Formula	System	Functional	Remark	Result
the aqueous cleavage of the Si-O bond of Si(OSiH3)(CH3)2-OSiH3 (a cluster model of a low-k organosilicate) by HF with H3PO4	3 further explicit waters, etchant at 1 mol/L, its parts already together, an alternative to the lowest path found, direct path with no adduct	r2SCAN-D4/SMD//B3LYP-D4	this method missed its lab check	overall free-energy barrier ΔG‡ (25 °C, largest climb from the reactants or any earlier minimum) 82.2 kJ mol⁻¹
Zr(OH)F2–OZr(OH)3 + H3O⁺(aq) (Zr–O acid hydrolysis, ZrO2 cluster model)	3 more waters included explicitly, 1 mol dm⁻³ etchant, proceeds by hydrolysis	ωB97M-V/SMD//B3LYP-D4	this method missed its lab check; the metal has fewer neighbors than in many solids, so may react far more easily than its film; the metal may hold too few waters; ωB97M-V's barriers on metals are below measured ones; forms with a further bridge, which can be much lower, were left out	overall free-energy barrier ΔG‡ (25 °C, largest climb from the reactants or any earlier minimum) 57.1 kJ mol⁻¹; log10(k_Eyring/s⁻¹) per bond at 25 °C with 1 mol/L etchant 2.8
Si-O bond cleavage of Si(OH)3-OB(OH)2 (borosilicate glass cluster) by two HF in aqueous solution	reactants plus 3 explicit H2O, preformed etchant complex conc. 1 M, associative mechanism, alt. to lowest path found	PBE0-D3(BJ)/SMD//B3LYP-D4	this method missed its lab check	overall free-energy barrier ΔG‡ (25 °C, largest climb from the reactants or any earlier minimum) 61.5 kJ mol⁻¹
aqueous Si–Ge hydrolysis (cluster: Si(OH)3-GeH3, model for: SiGe, reagent: H2O, assisting species: H3PO4)	associative attack at 1 molar etchant, with 3 more water molecules included explicitly	PBE0-D3(BJ)/SMD//B3LYP-D4	this method missed its lab check; ωB97M-V's barriers for Ge and SiGe are far above those from measured etch rates	overall free-energy barrier ΔG‡ (25 °C, largest climb from the reactants or any earlier minimum) 84.9 kJ mol⁻¹; log10(k_Eyring/s⁻¹) per bond at 25 °C with 1 mol/L etchant -2.1
the aqueous cleavage of the Si-O bond of Si-OH at a corner of the cube Si8O12, whose other corners bear H (a cluster model of SiO2) by F⁻	3 further explicit waters, etchant at 1 mol/L, associative path	r2SCAN-D4/SMD//B3LYP-D4	this method missed its lab check	overall free-energy barrier ΔG‡ (25 °C, largest climb from the reactants or any earlier minimum) 99.5 kJ mol⁻¹; log10(k_Eyring/s⁻¹) per bond at 25 °C with 1 mol/L etchant -4.6
reaction in which aqueous acid, as H3O⁺, hydrolyzes the Ge–N bond of a GeF3-NH2 cluster mimicking an oxidized germanium nitride surface	associative attack at 1 molar etchant, with 3 more water molecules included explicitly	LC-ωPBE-D3(BJ)/SMD//B3LYP-D4	this method missed its lab check	overall free-energy barrier ΔG‡ (25 °C, largest climb from the reactants or any earlier minimum) 104.5 kJ mol⁻¹; log10(k_Eyring/s⁻¹) per bond at 25 °C with 1 mol/L etchant -5.5
aqueous cleavage of the Si-Si bond of SiH(OSiH3)(SiH3)-SiH3 (a cluster model of silicon's native oxide) by HF2⁻ with NH4⁺	microsolvated by 3 additional H2O, c(preassociated etchant) = 1 mol/L, associative path	PBE0-D3(BJ)/SMD//B3LYP-D4	this method missed its lab check; B3LYP-D4 and ωB97M-V disagree, so the saddle may be misplaced	overall free-energy barrier ΔG‡ (25 °C, largest climb from the reactants or any earlier minimum) 86.5 kJ mol⁻¹; log10 of the per-bond transition state theory rate in s⁻¹ at 25 °C with 1 M preformed etchant complex -2.4
splitting of the Si–N linkage of Si(NH2)2(OH)-N(SiH3)2 (a molecular model of silicon nitride) by a pair of HF molecules in aqueous media	microsolvated by 3 additional H2O, c(preassociated etchant) = 1 mol/L, associative path	ωB97M-V/C-PCM//B3LYP-D4	this method missed its lab check; probably overstates the barrier, as another protonated group would leave first; ωB97M-V's Si-N barriers are far below those from measured etch rates	overall free-energy barrier ΔG‡ (25 °C, largest climb from the reactants or any earlier minimum) 73.2 kJ mol⁻¹; log10 of the per-bond transition state theory rate in s⁻¹ at 25 °C with 1 M preformed etchant complex 0.0
HF-mediated Hf–O bond scission in the HfO2 model cluster HfF3-OHf(OH)3 in water	plus 3 explicit H2O, etchant conc. 1 M, route beginning with attachment of the incoming group to the metal	LC-ωPBE-D3(BJ)/SMD//B3LYP-D4	this method missed its lab check; the metal has fewer neighbors than in many solids, so may react far more easily than its film; the metal may hold too few waters; ωB97M-V's barriers on metals are below measured ones; forms with a further bridge, which can be much lower, were left out	overall free-energy barrier ΔG‡ (25 °C, largest climb from the reactants or any earlier minimum) 65.7 kJ mol⁻¹; log10(k_Eyring/s⁻¹) per bond at 25 °C with 1 mol/L etchant 1.3
aqueous oxidation of the Si-Si bond of SiH2(NH2)-SiH3 (a cluster model of silicon-rich nitride) by H2O2	3 extra explicit H2O, [etchant] = 1 M, multistep oxidation pathway	PBE0-D3(BJ)/SMD//B3LYP-D4	this method missed its lab check; probably overstates the barrier, as another protonated group would leave first	overall free-energy barrier ΔG‡ (25 °C, largest climb from the reactants or any earlier minimum) 62.0 kJ mol⁻¹; log10(k_Eyring/s⁻¹) per bond at 25 °C with 1 mol/L etchant 1.9
the aqueous cleavage of the Zr-O bond of Zr(OH)3-OZr(OH)3 (a cluster model of ZrO2) by H3PO4	4 further explicit waters, etchant at 1 mol/L, an alternative to the lowest path found, a path on which the metal first binds the new group	LC-ωPBE-D3(BJ)/SMD//B3LYP-D4	this method missed its lab check; the metal has fewer neighbors than in many solids, so may react far more easily than its film; the metal may hold too few waters; ωB97M-V's barriers on metals are below measured ones; forms with a further bridge, which can be much lower, were left out	overall free-energy barrier ΔG‡ (25 °C, largest climb from the reactants or any earlier minimum) 63.1 kJ mol⁻¹
aqueous reaction of HF with GeF3-NHGe(OH)3 (a model cluster for the oxidised surface of germanium nitride) that breaks the Ge–N bond	3 additional explicit water molecules, 1 M etchant, associative pathway, not the lowest path found	PBE0-D3(BJ)/SMD//B3LYP-D4	this method missed its lab check	overall free-energy barrier ΔG‡ (25 °C, largest climb from the reactants or any earlier minimum) 51.3 kJ mol⁻¹
the aqueous cleavage of the Ge-Si bond of Ge(OH)3-SiH3 (a cluster model of SiGe) by F⁻ with NH4⁺	3 further explicit waters, etchant at 1 mol/L, its parts already together, an alternative to the lowest path found, associative path	PBE0-D3(BJ)/SMD//B3LYP-D4	this method missed its lab check; ωB97M-V's barriers for Ge and SiGe are far above those from measured etch rates	overall free-energy barrier ΔG‡ (25 °C, largest climb from the reactants or any earlier minimum) 143.5 kJ mol⁻¹
aqueous cleavage of the Si-O bond of Si(OSiH3)3-OH (a cluster model of SiO2) by water (helped by NH4⁺)	3 additional explicit water molecules, 1 M etchant, associative pathway, not the lowest path found	PBE0-D3(BJ)/SMD//B3LYP-D4	this method missed its lab check	overall free-energy barrier ΔG‡ (25 °C, largest climb from the reactants or any earlier minimum) 91.0 kJ mol⁻¹
cleavage of the Si–Si bond in the Si cluster model Si(SiH3)2(OH)-SiH3 by NH3 in water	plus 3 explicit H2O, etchant conc. 1 M, proceeding directly with no adduct on a path other than the lowest found	r2SCAN-D4/SMD//B3LYP-D4	this method missed its lab check	overall free-energy barrier ΔG‡ (25 °C, largest climb from the reactants or any earlier minimum) 123.0 kJ mol⁻¹
the aqueous cleavage of the In-As bond of In(OH)2(H2O)-AsH2 (a cluster model of InAs) by OH⁻	no further explicit waters, etchant at 1 mol/L, hydrolysis	PBE0-D3(BJ)/SMD//B3LYP-D4	this method missed its lab check; the metal has fewer neighbors than in many solids, so may react far more easily than its film; the metal may hold too few waters; with so few waters the barrier may be far off; ωB97M-V's barriers on metals are below measured ones	overall free-energy barrier ΔG‡ (25 °C, largest climb from the reactants or any earlier minimum) 105.3 kJ mol⁻¹; log10(k_Eyring/s⁻¹) per bond at 25 °C with 1 mol/L etchant -5.7
F⁻ attack on a Zr(OH)3-OZr(OH)3 cluster representing ZrO2 with Zr–O bond rupture in aqueous medium	no further explicit solvent waters, etchant at 1 M, metal binds the new group first	LC-ωPBE-D3(BJ)/SMD//B3LYP-D4	this method missed its lab check; the metal has fewer neighbors than in many solids, so may react far more easily than its film; the metal may hold too few waters; with so few waters the barrier may be far off; ωB97M-V's barriers on metals are below measured ones; forms with a further bridge, which can be much lower, were left out	overall free-energy barrier ΔG‡ (25 °C, largest climb from the reactants or any earlier minimum) 96.0 kJ mol⁻¹; log10(k_Eyring/s⁻¹) per bond at 25 °C with 1 mol/L etchant -4.0
aqueous-phase reaction of HF with the cyclic silicon nitride cluster SiF2NH(SiH2NH) that breaks the Si–N bond of SiF2-NH	+3 explicit H2O, 1 M etchant, associative route, 2nd alternative to the lowest route found	ωB97M-V/SMD//B3LYP-D4	this method missed its lab check; ωB97M-V's Si-N barriers are far below those from measured etch rates	overall free-energy barrier ΔG‡ (25 °C, largest climb from the reactants or any earlier minimum) 68.7 kJ mol⁻¹
Ta-O bond-breaking step in wet etching of Ta2O5 (modeled by the TaO(OH)2-OTaO(OH)2 cluster) by liquid water	2 extra explicit H2O, pure water, hydrolysis reaction	LC-ωPBE-D3(BJ)/SMD//B3LYP-D4	this method missed its lab check; rough, as its top isn't a saddle; the metal has fewer neighbors than in many solids, so may react far more easily than its film; the metal may hold too few waters; ωB97M-V's barriers on metals are below measured ones; forms with a further bridge, which can be much lower, were left out	overall free-energy barrier ΔG‡ (25 °C, largest climb from the reactants or any earlier minimum) 54.0 kJ mol⁻¹; per-bond log10 TST rate (rate in s⁻¹) in water alone at T = 25 °C 3.3
the aqueous cleavage of the Si-O bond of Si(OSiH3)2(OH)-OH (a cluster model of SiO2) by HF with HCl	3 further explicit waters, etchant at 1 mol/L, its parts already together, an alternative to the lowest path found, associative path	ωB97M-V/C-PCM//B3LYP-D4	this method missed its lab check	overall free-energy barrier ΔG‡ (25 °C, largest climb from the reactants or any earlier minimum) 63.7 kJ mol⁻¹
aqueous cleavage of the Si-B bond of Si(OH)3-BH3⁻ (a cluster model of boron-doped silicon) by F⁻	with 3 extra water molecules treated explicitly, 1 mol L⁻¹ etchant, via a dissociative pathway	ωB97M-V/C-PCM//B3LYP-D4	this method missed its lab check; continuum solvation is poor at so high a charge	overall free-energy barrier ΔG‡ (25 °C, largest climb from the reactants or any earlier minimum) 153.9 kJ mol⁻¹; log10(k_Eyring/s⁻¹) per bond at 25 °C with 1 mol/L etchant -14.2
H2SO5-driven aqueous oxidation of Si-H in the Si(OSiH3)2(SiH3)-H model cluster of native silicon oxide	3 extra explicit H2O, preassociated etchant at 1 mol/L, multistep oxidation	PBE0-D3(BJ)/SMD//B3LYP-D4	this method missed its lab check	overall free-energy barrier ΔG‡ (25 °C, largest climb from the reactants or any earlier minimum) 101.6 kJ mol⁻¹; log10 of the per-bond transition state theory rate in s⁻¹ at 25 °C with 1 M preformed etchant complex -5.0
aqueous reaction of H3PO4 with SnF3-NHSn(OH)3 (a model cluster for the oxidised surface of tin nitride) that breaks the Sn–N bond	plus 3 explicit H2O, etchant conc. 1 M, route beginning with attachment of the incoming group to the metal	ωB97M-V/SMD//B3LYP-D4	this method missed its lab check; the metal has fewer neighbors than in many solids, so may react far more easily than its film; the metal may hold too few waters; ωB97M-V's barriers on metals are below measured ones; forms with a further bridge, which can be much lower, were left out	overall free-energy barrier ΔG‡ (25 °C, largest climb from the reactants or any earlier minimum) 87.4 kJ mol⁻¹; log10(k_Eyring/s⁻¹) per bond at 25 °C with 1 mol/L etchant -2.5
the aqueous oxidation of the Si-Si bond of Si(SiH3)(OH)2-SiH3 (a cluster model of silicon) by HO2⁻	6 further explicit waters, etchant at 1 mol/L, multistep oxidation	LC-ωPBE-D3(BJ)/SMD//B3LYP-D4	this method missed its lab check	overall free-energy barrier ΔG‡ (25 °C, largest climb from the reactants or any earlier minimum) 61.9 kJ mol⁻¹; log10(k_Eyring/s⁻¹) per bond at 25 °C with 1 mol/L etchant 2.0
HF-mediated Ge–Si bond scission in the SiGe model cluster Ge(SiH3)(OH)2-SiH3 in water	associative attack at 1 molar etchant, with 6 more water molecules included explicitly	ωB97M-V/C-PCM//B3LYP-D4	this method missed its lab check; ωB97M-V's barriers for Ge and SiGe are far above those from measured etch rates	overall free-energy barrier ΔG‡ (25 °C, largest climb from the reactants or any earlier minimum) 148.9 kJ mol⁻¹; log10(k_Eyring/s⁻¹) per bond at 25 °C with 1 mol/L etchant -13.3
the aqueous cleavage of the Si-O bond of Si(C6H5)(OH)2-OSiH3 (a cluster model of a low-k film or a silane's monolayer) by HF2⁻	3 further explicit waters, etchant at 1 mol/L, an alternative to the lowest path found, associative path	LC-ωPBE-D3(BJ)/SMD//B3LYP-D4	this method missed its lab check	overall free-energy barrier ΔG‡ (25 °C, largest climb from the reactants or any earlier minimum) 52.9 kJ mol⁻¹
aqueous cleavage of the Sn-O bond of Sn(CH3)(OH)2-OSn(OH)2CH3 (a cluster model of a tin-oxo resist) by HO2⁻ (keeping its O-O bond)	microsolvated by 3 additional H2O, etchant at 1 M, associative route (new group binds the metal first), not the lowest identified	ωB97M-V/SMD//B3LYP-D4	this method missed its lab check; the metal has fewer neighbors than in many solids, so may react far more easily than its film; the metal may hold too few waters; ωB97M-V's barriers on metals are below measured ones; forms with a further bridge, which can be much lower, were left out	overall free-energy barrier ΔG‡ (25 °C, largest climb from the reactants or any earlier minimum) 41.8 kJ mol⁻¹
the aqueous cleavage of the Ge-N bond of GeF3-NH2 (a cluster model of the oxidised surface of a nitride of Ge) by water	3 further explicit waters, in pure water, associative path	r2SCAN-D4/SMD//B3LYP-D4	this method missed its lab check	overall free-energy barrier ΔG‡ (25 °C, largest climb from the reactants or any earlier minimum) 76.1 kJ mol⁻¹; per-bond log10 TST rate (rate in s⁻¹) in water alone at T = 25 °C -0.5
aqueous cleavage of the Si-H bond of SiH-H on an edge of a ten-atom cage cut from silicon and capped with H, as on a (100) face (a cluster model of silicon) by water (helped by NH3)	associative attack at 1 molar etchant, with 3 more water molecules included explicitly	PBE0-D3(BJ)/SMD//B3LYP-D4	this method missed its lab check	overall free-energy barrier ΔG‡ (25 °C, largest climb from the reactants or any earlier minimum) 82.2 kJ mol⁻¹; log10(k_Eyring/s⁻¹) per bond at 25 °C with 1 mol/L etchant -1.6
the aqueous cleavage of the Ge-O bond of Ge(OH)3-OGe(OH)3 (a cluster model of GeO2) by F⁻	2 further explicit waters, etchant at 1 mol/L, associative path	LC-ωPBE-D3(BJ)/SMD//B3LYP-D4	this method missed its lab check	overall free-energy barrier ΔG‡ (25 °C, largest climb from the reactants or any earlier minimum) 57.4 kJ mol⁻¹; log10(k_Eyring/s⁻¹) per bond at 25 °C with 1 mol/L etchant 2.7
wet-etch step in which HF, with H3O⁺ present, breaks the Si-Si bond of SiH(OH)-Si on an edge of a ten-atom silicon cluster terminated by H (cluster model of the (100) Si face), in aqueous solution	reactants plus 3 explicit H2O, preformed etchant complex conc. 1 M, associative mechanism, alt. to lowest path found	ωB97M-V/SMD//B3LYP-D4	this method missed its lab check	overall free-energy barrier ΔG‡ (25 °C, largest climb from the reactants or any earlier minimum) 98.6 kJ mol⁻¹
Si–O bond scission of Si(CH3)2–O by aqueous H3PO4 in cyclic Si(CH3)2O(SiH2O) (cluster model for a low-dielectric-constant organosilicate)	associative attack at 1 molar etchant, with 3 more water molecules included explicitly	r2SCAN-D4/SMD//B3LYP-D4	this method missed its lab check	overall free-energy barrier ΔG‡ (25 °C, largest climb from the reactants or any earlier minimum) 49.5 kJ mol⁻¹; log10(k_Eyring/s⁻¹) per bond at 25 °C with 1 mol/L etchant 4.1